DFT results

When tetragonal SnIn2Te (I-42d) (temperature: 300) is calculated with Boltzmann equation in PET-MAD, on a structure that the potential relaxed and DFT didn't, the fractional contribution of the wave-like channel to κph at T = 300 K from the BTE using a machine-learning potential (MLP) is 1.62 %, the fractional four-phonon scattering rate Γ4/Γ_tot of heat-carrying phonons at 300 K from the Boltzmann transport equation (BTE) using an ML interatomic potential is 15.5 %, the phonon MFP at 50% of cumulative κL at 300 K from the Boltzmann transport equation with an MLIP is 139.3 nm, the phonon thermal conductivity along a at 300 K from the BTE with MLIP force constants is 5.53 W/(m K), the lattice thermal conductivity along the b axis at 300 K from the Boltzmann transport equation with a machine-learning potential is 5.53 W/(m K) and the lattice contribution to the c-axis thermal conductivity at 300 K from Boltzmann transport theory with a machine learning potential (MLP) is 5.37 W/(m K).